First-principles data

We ran r2SCAN+rVV10 on H2O adsorbed on a free sheet of graphene (coverage 0.77 per nm², intact) and found that its adsorbate charge state from Bader charge analysis (net charge, electron gain negative) is -0.01 e and its adsorption-induced work function change is -0.01 eV. When the reaction Cl* + H* → HCl(g) (recombinative desorption; both atoms leave one Si atom) with both atoms from the first of two neighbouring top atoms that aren't dimerised (SiH-Cl and SiH-H) on otherwise H-covered Si(001)-2×1 at ε∥ = +1.5% (2.44 nm² surface cell) is calculated with RPBE//r2SCAN+rVV10 (remark: r2SCAN+rVV10 missed its lab check on barriers), the energy barrier is 2.36 eV and the Ea,rev (from adsorbed products) is 0.48 eV.